1. lanthanum copper tin antimonide (LaCu2SnSb) (space group P4/nmm, No. 129), (110) facet, 8.8 Å film: r²SCAN+SOC (remark: doubtful: the cells may differ in a second way, such as a distortion that only some of them made, so their differences needn't come from the stated change) work function φ 3.83 eV
2. SiSn (space group I-4): LMBJ theoretical largest gap near EF 0.911 eV, theoretical HOMO-LUMO gap 0.911 eV
3. L12 PtNi3 (space group Pm-3m), Fe substituting for Pt, 1 in 8: MACE-MPA-0 (machine-learned potential) substitution energy E_sub -0.07 eV
4. Li3RuO4 (space group P2/c), neutral O vacancy (next to 4 Li and 2 Ru), 32-atom cell: GGA-PBEsol theoretical largest gap near EF 0.456 eV, theoretical HOMO-LUMO gap 0.456 eV
5. neodymium iridium silicide (NdIrSi3) (space group I4mm, No. 107): GGA-PBEsol net spin moment 0.65 Bohr magnetons per atom
6. intermetallic Sc3RhIn3Sn2 (space group P-62m, No. 189), (10-10) facet, 6.3 Å film: GGA-PBEsol work function φ 3.98 eV
7. intermetallic FeCo5Al4, (110)-cut slab, about 8 Å thick, with Sn for the outermost Al: r2SCAN meta-GGA average DOS within approximately ±0.2 eV of the Fermi level 0.419 states/eV per atom, spin polarization near EF -2.15 %, maximum local spin moment 3.039 μ_B
8. GaSiTe4 (space group I-4, No. 82), Zn dopant on a Ga site, 1 in 8: r2SCAN meta-GGA average DOS within approximately ±0.4 eV of the Fermi level 0.610 states/eV per atom
9. lead hexafluorozirconate, (110)-cut slab, about 9 Å thick: GGA-PBEsol electron affinity (EA) 3.22 eV
10. ordered Zr0.4Ti0.6C (space group Immm, No. 71), Sc dopant on a Ti site (site 2 of 2), 1 in 15: HSE03 average DOS within approximately ±0.4 eV of the Fermi level 0.128 states/eV per atom
11. intermetallic Fe2Pd6Au (space group Fmmm, No. 69), neutral Pd antisite on the Fe site, 27-atom cell: r2SCAN meta-GGA mean radial displacement of the defect's first coordination shell (positive outward) 0.025 Å, max. displacement of host atoms 0.094 Å
12. intermetallic PtCuAl (space group P-3m1, No. 164), (11-20) facet, 4.2 Å film: GGA-PBEsol work function φ 4.81 eV
13. Y5Si3 (space group P63/mcm), Re substituting for Si, 1 in 12: GGA-PBEsol substitution energy E_sub 2.85 eV
14. intermetallic LaIrGa3 (space group I4mm, No. 107), (100) facet, 6.4 Å film: BLYP (remark: doubtful: it includes the strain energy of another functional's geometry) E_surf 0.81 J m⁻²
15. indium gallium aluminum phosphide (InGa2AlP4) (space group I-4, No. 82), neutral Ga antisite on the In site, 40-atom cell: HSE06 hybrid DFT theoretical largest gap near EF 2.362 eV, theoretical HOMO-LUMO gap 2.362 eV
16. Sc2BiSbO8 (space group Immm, No. 71): HSE06 hybrid DFT theoretical E_gap 2.34 eV